ilmenite-type sodium manganese trichloride, +3% (11-20) biaxial strain, out-of-plane dimension fixed | hybrid DFT (HSE06) | lowest optical phonon at the zone centre (negative if imaginary): 78.70 cm⁻¹
SrAl2P2 (strontium aluminum phosphide) [#194] | optPBE-vdW | lowest optical phonon at the zone centre (negative if imaginary): 54.61 cm⁻¹
BeHgS2 [P-4m2] | DFT-PBEsol | lowest optical phonon at the zone centre (negative if imaginary): 65.86 cm⁻¹
BaSrCuGa intermetallic [#160] | DFT-PBEsol | lowest optical phonon at the zone centre (negative if imaginary): 60.18 cm⁻¹ | resistivity from phonons at 300 K (in the basal plane): 73.76 μΩ cm | resistivity from phonons at 300 K (along c): 82.95 μΩ cm | electron-phonon coupling constant λ: 0.318 | electrons' mean free path at 300 K: 5.393 nm